Simulation summary

r2SCAN+rVV10 predicts that a single Pt adatom on 4H-SiC(0001), with one H on each top Si atom (remark: it has partly or wholly broken a bond of the surface) has a shortest interatomic distance to H at the equilibrium adsorption site (lowest in energy) of 1.55 Å, a perpendicular height over the clean surface's highest atom, in the most favorable site of 0.54 Å, an atoms-in-molecules (AIM) charge at the lowest-energy site of -0.65 e and an absolute Hirshfeld spin moment of the adatom at its most stable site of 0.00 μB.
r2SCAN+rVV10 gives a single Si adatom on Ru(0001), with a full layer of H in fcc hollows a shortest interatomic distance to H at the equilibrium adsorption site (lowest in energy) of 1.68 Å, a perpendicular height over the clean surface's highest atom, in the most favorable site of 0.91 Å, an atoms-in-molecules (AIM) charge at the lowest-energy site of 0.86 e and an absolute Hirshfeld spin moment of the adatom at its most stable site of 0.00 μB.
r2SCAN+rVV10 gives a single Ta adatom on diamond(111) with one H on each top C atom a distance to the closest H atom at the transition state for the easiest surface hop of 2.70 Å, a hTS of the easiest hop (zero at the clean surface's outermost atom) of 2.39 Å, a Bader charge at the saddle point of the lowest-barrier hop of 0.05 e and an absolute Hirshfeld spin moment of the adatom at the saddle point of the easiest hop of 2.89 μB.
r2SCAN+rVV10 predicts that a single In adatom on Si(100)-(2×1), with one OH and one H on each dimer, and every OH on the same side of the row (remark: may depend on the cell and k-mesh) has a distance to the closest H atom at the transition state for the easiest surface hop of 2.57 Å, a hTS of the easiest hop (zero at the clean surface's outermost atom) of -1.44 Å and an absolute Hirshfeld spin moment of the adatom at the saddle point of the easiest hop of 0.00 μB.